At the hybrid DFT (HSE06) level, Ba2BiNbO6 (R-3) shows an E_f of -2.50 eV/atom. According to DFT (r2SCAN), YAgGa6 (P4/mmm) has a frequency of the highest optical mode at q = 0 neglecting LO–TO splitting of 267 cm^-1 and a lowest optic-mode frequency ω_opt,min of -22 cm^-1. According to hybrid DFT (HSE06), KCuO2 (Pmmm) has a theoretical E_g (direct) of 3.01 eV, a crystallographic density D_x of 3.90 g/cm3 and an energy relative to the most stable decomposition products of 63 meV/atom. According to the study of doping limits (r2SCAN+rVV10, against HSE06's band edges), tetragonal AgI (P4/nmm) has a lowest Fermi level attainable by p-type doping, referenced to the VBM of -0.09 eV and a CBM energy minus n-type Fermi-level pinning energy of 1.07 eV. At the DFT (r2SCAN) level, the (010) surface of Cu2ZnSnS4 (Pmn21) shows a surface energy per unit area of 0.25 J/m^2. At the DFT (r2SCAN) level, AgCdZnAlTe4 (I-4) shows a net spin moment of 0.00 μB/atom. According to r2SCAN+U, a (111)-oriented surface of AgCu3O2 (I4132) has a surface energy per unit area of 0.71 J/m^2. According to r2SCAN+rVV10, Te5S (C2) (temperature: 300) has a c-axis phonon thermal conductivity κ_ph at T = 300 K (Boltzmann transport equation, r²SCAN meta-GGA) of 1.88 W m-1 K-1. According to DFT (r2SCAN), a (010)-oriented surface of Ba2MoO5 (Pna21) has an IP of 3.97 eV. At the r2SCAN, on the structure from r2SCANh, of the electrons alone, at long wavelengths level, Li2CaSnGeTe4 (Cm) shows a r2SCAN refractive index of 3.373 and a r2SCAN birefringence of 0.793. At the DFT (r2SCAN) level, SrLaGaSnO6 (P21) shows a crystallographic density D_x of 6.76 g/cm3, an energy relative to the most stable decomposition products of 20 meV/atom and an atomization energy per atom of 5.59 eV/atom. According to DFT (r2SCAN), ZrRhSn (Cm) has a net spin moment of 0.00 μB/atom. According to r2SCAN+rVV10 with independent particles and HSE06's gap, Ba6PdTi2O11 (Immm) has a V-number of 22.6, a spread in the absorption edge across light polarizations of 0.19 eV, an ion-clamped dielectric constant within the independent-particle approximation (IPA) of 4.55, a maximum theoretical power conversion efficiency (PCE) of a solar absorber layer 500 nm thick of 0.1 % and an α(589 nm) of 0.00 per μm. At the DFT (r2SCAN) level, HfTi3N4 (Pm-3m) shows an E_f of -1.91 eV/atom. At the DFT (r2SCAN) level, Y11Fe12C18 (I4/mmm) shows an E_f of -0.17 eV/atom. At the r2SCAN0 level, HgSiO3 (P63/m) shows a high-frequency relative permittivity of 2.49, a lowest optical phonon frequency ω_opt(Γ) of -21 cm^-1 and a maximum zone-center phonon frequency with LO-TO splitting of 1107 cm^-1. According to DFT (r2SCAN), Se3S (P3121) has a shear modulus of elasticity of 7 GPa and an E of 17 GPa. At the hybrid DFT (HSE06) level, Ca3MgGe2Te2O14 (C2/m) shows a theoretical E_g (direct) of 4.13 eV, a crystallographic density D_x of 5.07 g/cm3 and an energy relative to the most stable decomposition products of 56 meV/atom. At the DFT (r2SCAN) level, TaVN3 (Pnma) shows a mean atomic volume of 9.1 Å^3/atom. According to r2SCAN+U, Cu2BeO2 (I4/mmm) (temperature: 300, grain: 20) has a lattice thermal conductivity along the c axis at 300 K (BTE, r2SCAN+U) of 28.49 W m-1 K-1. According to DFT (r2SCAN), a (110)-oriented surface of HfZr2N4 (Imma) has a surface energy per unit area of 1.26 J/m^2. According to r2SCAN+U, a (02-21)-oriented surface of Bi2FeGaO6 (R3) has a surface energy per unit area of 0.95 J/m^2. According to DFT (r2SCAN), a (150)-oriented surface of Ba3Sc2IrO9 (Immm) has a surface energy per unit area of 1.18 J/m^2. According to DFT (r2SCAN), the (013) surface of Ag2Au (Immm) has an E_vac − E_F of 4.59 eV. According to DFT (r2SCAN), La2YMg2 (I4/mmm) has a crystallographic density D_x of 4.40 g/cm3, an energy relative to the most stable decomposition products of 13 meV/atom, an atomization energy per atom of 3.17 eV/atom and a DOS at the Fermi level of 0.87 per eV per atom. According to DFT (r2SCAN), CaLaC4 (P4/mmm) has a crystallographic density D_x of 3.79 g/cm3, an energy relative to the most stable decomposition products of 87 meV/atom, an atomization energy per atom of 6.28 eV/atom and a DOS at the Fermi level of 0.24 per eV per atom. At the DFT (r2SCAN) level, Mg5Hf9N14 (C2/m) shows a crystallographic density D_x of 10.15 g/cm3, an energy relative to the most stable decomposition products of 26 meV/atom, an atomization energy per atom of 6.48 eV/atom and a DOS at the Fermi level of 0.17 per eV per atom. According to DFT (r2SCAN), TiMoC2 (P21/c) has a mean atomic volume of 10.2 Å^3/atom. At the hybrid DFT (HSE06) level, SiB8O8F12 (P1) shows a theoretical E_g (direct) of 10.46 eV. According to strained cells' levels (r2SCAN, without spin-orbit coupling), CuSbTeSe (Pnma) (temperature: 600, bands: hse06, carriers: electrons, doping: 19) has an electron deformation potential of 1.4 eV. At the r2SCAN+U level, Ag3Cr7O12 (P63/mcm) shows a mean atomic volume of 11.1 Å^3/atom. At the r2SCAN+rVV10 level, Sn2SbAs3 (Imm2) shows a mean atomic volume of 24.0 Å^3/atom.